Compound  Space group  System  Functional  Result
Co9B2Ge4  I-42m  neutral B interstitial, 30-atom cell  DFT (r2SCAN)  electronic density of states near the Fermi level (within about 0.4 eV) 0.426 states/eV per atom; spin polarization near E_F -20.50 %; M_tot per cell 14.27 μ_B; maximum spin magnetic moment on a single atom 1.076 μ_B
TaIrSi  Pnma  -  mBEEF  electronic density of states near the Fermi level (within about 0.4 eV) 0.291 states/eV per atom
tetragonal Bi2Ga2Sn  I4/mmm, no. 139  substitutional In on the Sn site, 1 out of 5  DFT (LDA)  electronic density of states near the Fermi level (within about 0.4 eV) 0.526 states/eV per atom
rhombohedral C5Ti4Zr2  R-3m, no. 166  neutral Zr-on-Ti antisite defect (site 1 of 2), cell size N_atoms = 33  DFT-PBEsol  electronic density of states near the Fermi level (within about 0.4 eV) 0.459 states/eV per atom
Ti3Mo4RuN8  Cm  neutral Mo vacancy (site 3 of 4), 32-atom cell  AM05  electronic density of states near the Fermi level (within about 0.4 eV) 0.374 states/eV per atom
trigonal AlPd3Sc2  P-3m1, no. 164  neutral Al-on-Pd antisite defect (next to 1 Al, 6 Pd and 7 Sc), cell size N_atoms = 48  vdW-DF3-opt2  electronic density of states near the Fermi level (within about 0.4 eV) 0.557 states/eV per atom
monoclinic Ag5Cu2  C2/m, no. 12  neutral Cu vacancy defect, cell size N_atoms = 35  GAM  electronic density of states near the Fermi level (within about 0.4 eV) 0.279 states/eV per atom
cubic AuSn3Ta12  Fm-3, no. 202  -  DFT (r2SCAN)  electronic density of states near the Fermi level (within about 0.4 eV) 0.990 states/eV per atom; formation energy referenced to the Pm-3n phases of Ta3Sn and Ta3Au 19.80 meV/atom